Calculations on NiY2Zn (Fm-3m) with DFT-PBEsol yield an E_f of -0.34 eV/atom. With r²SCAN+SOC, we obtain for the (0 0 1) face of Ir2Si (Pnma) (3.8-Å-thick slab) a surface energy σ of 2.27 J m-2.